Mg2ScO2(PO4) (C2/c) | DFT-r2SCAN | volume per atom: 11.4 Å³ per atom